orthorhombic GdMg$_{2}$Ru (010) surface (space group Cmcm, No. 63) by r²SCAN => surface energy 0.8 J/m²
orthorhombic ZnSiAsP (211) surface (space group I2$_{1}$2$_{1}$2$_{1}$, No. 24) by r²SCAN => surface energy 0.9 J/m²
rhombohedral KBa$_{3}$Pt$_{8}$ (10$\bar{1}$4) surface (space group R3m, No. 160) by r²SCAN => surface energy 1.0 J/m²
monoclinic VIn$_{31}$Sn$_{16}$Se$_{16}$ (010) surface (space group P2, No. 3) by r2SCAN+rVV10 (remark: may be polar) => surface energy 0.6 J/m²